Calculated properties

r2SCAN predicts that the (001) surface of Au5HfY (space group P4/nmm) has a surface energy σ of 1.01 J/m2.
r2SCAN gives Nb3Ni2Si (space group Imma) a mass density of 8.17 g/cc, an E_compound − E_competing phases of 93 meV/atom, a cohesive energy per atom of 5.91 eV/atom and a density of states at the Fermi level of 0.86 per eV per atom.
r2SCAN+rVV10 predicts that As42MoOsRe16 (space group Cm) has a ΔE_f of -0.12 eV/atom.
HSE06 predicts that B6Co4O13 (space group I-43m) has a total magnetic moment per atom of 0.00 μ_B/atom.
a hydrogen-like model (on r2SCAN's band mass) predicts that H in an interstitial position in ordered In0.5Ga1.5O3 (space group P-1) (remark: a hydrogen-like estimate) has a DD-RSH-CAM donor ionization energy of 0.03 eV and a depth of the deepest CTL from the closest band edge (DD-RSH-CAM functional) of 0.03 eV.
r2SCAN gives Al5Co (space group I4/mcm) a bulk modulus of 110 GPa.
r2SCAN+rVV10 predicts that BeGaPSe (space group R3m) has a bulk modulus of 83 GPa.
r2SCAN gives CaCo2Si2 (space group P4/nmm) a ΔE_f of -0.45 eV/atom.
r2SCAN gives CeCoSi (space group Pnma) a shear modulus μ of 69 GPa and an E of 167 GPa.
r2SCAN+U predicts that the (011) surface of K3MoO5 (space group I4/mcm) (on: anion) has a H adsorption energy at an anion site of -2.83 eV.
r2SCAN+rVV10 gives GdCrAs30Te16Se32 (space group Cm) (remark: the magnetic order is undecided) a total magnetic moment per atom of 0.12 μ_B/atom.
r2SCAN predicts that Pd3Au3Zn2Al4 (space group P1) has a mean atomic volume of 15.1 Å^3/atom.
r2SCAN gives NaLa10Ru4Rh6Si9 (space group I4mm) a mean atomic volume of 22.8 Å^3/atom.
r2SCAN predicts that the (310) surface of BeIn2O4 (space group Pnma) has a surface energy σ of 1.56 J/m2.
r2SCAN+rVV10 predicts that B6NpO12 (space group C2/c) has a shear modulus μ of 30 GPa and an E of 75 GPa.
r2SCAN predicts that RbLa2Te3 (space group P-3m1) has a specific surface energy of the easiest face in its most favourable termination of 0.38 J/m2 and a work function of the most stable termination of the lowest-energy surface of 1.03 eV.
r2SCAN gives NiFe2AsTe2 (space group P21/m) a mass density of 6.02 g/cc, an E_compound − E_competing phases of 90 meV/atom, a cohesive energy per atom of 3.66 eV/atom and a density of states at the Fermi level of 0.43 per eV per atom.
r2SCAN gives M-GdO4Ta a ΔE_f of -3.51 eV/atom.
r2SCAN+rVV10 gives GaSb5 (space group Cm) (NSP calculation) a calculated bandgap energy of 0.00 eV.
r2SCAN predicts that ordered Sn0.7Ge0.3O2 (space group P2/c) has a ΔE_f of -1.81 eV/atom.
r2SCANh gives Al8Cu15In8RhS32 (space group P2) a total magnetic moment per atom of 0.03 μ_B/atom.
r2SCAN predicts that the (110) surface of Au2Hf (space group I4/mmm) has a surface energy σ of 1.20 J/m2.
r2SCAN gives AlCuGa (space group R-3m) a mean atomic volume of 15.7 Å^3/atom.
r2SCAN predicts that the (101) surface of SbSnY2 (space group Cmcm) has a surface energy σ of 0.72 J/m2.
r2SCAN+rVV10 gives BK3S5Sn (space group Cm) a ΔE_f of -1.02 eV/atom.
r2SCAN predicts that LaPd2Ga2 (space group I4/mmm) has a mass density of 8.27 g/cc, an E_compound − E_competing phases of 35 meV/atom, a cohesive energy per atom of 4.40 eV/atom and a density of states at the Fermi level of 0.71 per eV per atom.
PBEsol against the same mixture relaxed again gives ε-CoSi (compare: mixture) a formation energy with respect to competing phases (PBEsol) of -150 meV/atom.
r2SCAN predicts that Li4Mg5O12Ta2 (space group F222) has a mean atomic volume of 9.6 Å^3/atom.
r2SCAN+rVV10 gives Be4CdTe5 (space group I-4) a shear modulus μ of 34 GPa and an E of 84 GPa.
r2SCAN gives HN2P (space group P212121) a mass density of 2.57 g/cc, an E_compound − E_competing phases of -52 meV/atom and a cohesive energy per atom of 4.30 eV/atom.
r2SCAN gives MgPt (space group R-3m) a mean atomic volume of 16.1 Å^3/atom.
r2SCAN+rVV10 predicts that ordered Hg0.8Cd0.2Te (space group P21) has a Wulff-shape surface energy Σγ_hkl A_hkl/ΣA_hkl of 0.16 J/m2, a largest {hkl} Wulff area fraction of 51 %, a flatness of the crystal's equilibrium form of 1.53 and a nanoparticle formation energy (size 5 nm) of -0.129 eV/atom.